| Crystal | System | Theory | Remark | Mean tilt of the tails from the surface normal [degrees] |
|---|---|---|---|---|
| pristine NiAl(110) | ordered monolayer of the carboxylic acid C12H22O2 (R-COOH → RCOO* + ½ H2, R = undec-10-enyl), coverage 3.46 molecules nm⁻², 2 per surface cell | rev-vdW-DF2 | this kind of calculation missed its lab check; such tilts were far too large | 52 |
| bare tetragonal SrTiO3(001), SrO-ended | ordered monolayer of the amine C8H19N (R-NH2 → RNH2*, R = octyl), coverage 4.95 molecules nm⁻², 3 per surface cell | rev-vdW-DF2 | this kind of calculation missed its lab check; such tilts were far too large | 32.3 |
| adsorbate-free wurtzite-structure ZnO(10$\bar{1}$0) | ordered monolayer of the phosphonic acid C12H24F3O3P (R-PO(OH)2 → RPO3H* + H*, R = 12,12,12-trifluorododecyl, H* on a surface anion), coverage 3.98 molecules nm⁻², 2 per surface cell | rev-vdW-DF2 | this kind of calculation missed its lab check; such tilts were far too large; protons moved, so the layer isn't quite the equation's product | 43 |
| (111) face of bare iridium | ordered monolayer of the carboxylic acid C7H6O2 (R-COOH → RCOO* + ½ H2, R = phenyl), coverage 5.24 molecules nm⁻², 2 per surface cell | rev-vdW-DF2 | this kind of calculation missed its lab check; such tilts were far too large | 0.0 |
| bare hexagonal La2O3(0001) | ordered monolayer of the thiol C12H26S (R-SH → RS* + H*, R = dodecyl, H* on a surface anion), 3.74 molecules per nm², 2 per cell | rev-vdW-DF2 | this kind of calculation missed its lab check; such tilts were far too large; includes a rearrangement of the surface | 47.5 |
| (111) face of bare rhodium | ordered monolayer of the alkyne C8H6 (R-C≡CH → RCC* + ½ H2, R = phenyl), coverage 4.02 molecules nm⁻², 2 per surface cell | rev-vdW-DF2 | this kind of calculation missed its lab check; such tilts were far too large | 21 |
| bare tetragonal W2N(001), of the β-Mo2N type | ordered monolayer of the amine C18H39N (R-NH2 → RNH2*, R = octadecyl), 3.64 molecules per nm², 2 per cell | rev-vdW-DF2 | this kind of calculation missed its lab check; such tilts were far too large | 52 |